Computed values

## ordered Mg₀.₅Hg₀.₅SiAs₂ in I4̄
r²SCAN results
B0: 67 GPa

## LiNiO₄V in P4₃22, temperature: 300
Boltzmann equation in r2SCAN+U results
remark: without scattering by spins
mean phonon thermal conductivity κph at 300 K calculated using r2SCAN with a Hubbard U correction: 6.49 W/(m·K)
lattice thermal conductivity along the least conductive direction at 300 K (BTE, r2SCAN+U): 6.39 W/(m·K)
lattice thermal conductivity anisotropy κ_max/κ_min at 300 K (r2SCAN+U, BTE): 1.05

## Fe₆Ge₂Si in P6̄2m
r²SCAN results
magnetic moment: 1.46 μ_B/atom

## Mg2InN in P63/mmc
r²SCAN results
remark: without scattering by electrons; metallic, and in good metals electrons carry most of the heat; the lattice part leaves out scattering by electrons, so may be too high
Wiedemann–Franz estimate of κe at T = 300 K: 18.00 W/(m·K)
aa component of the lattice thermal conductivity tensor at 300 K (BTE with r2SCAN force constants): 9.00 W/(m·K)
κL along b at 300 K (r2SCAN, phonon BTE): 9.00 W/(m·K)
c-axis lattice thermal conductivity at 300 K from the Boltzmann transport equation with r2SCAN: 1.85 W/(m·K)
κL (avg., isotopically pure, 300 K, r2SCAN-BTE): 6.97 W/(m·K)
largest principal value of the r2SCAN BTE lattice thermal conductivity tensor at 300 K: 9.00 W/(m·K)

## Ga₂Ta in Cmmm
r2SCAN, for the best-conducting or the mean polarisation results
remark: above a zero of ε1 at 1.04 eV that is too damped to count
lowest plasmon energy ħω_p (highest-conductivity or averaged polarization): 18.04 eV

## Pt₃Y₅ in P6₃/mcm, (101̄2) facet
r²SCAN results
surface formation energy: 0.97 J m⁻²

## Ag₂Ca₆Mg in Immm
r2SCAN, from the Fermi surface results
average unscreened plasma frequency: 2.77 eV

## CaO₄Pd₃ in Pm3̄n, (110) facet
r²SCAN results
surface formation energy: 1.78 J m⁻²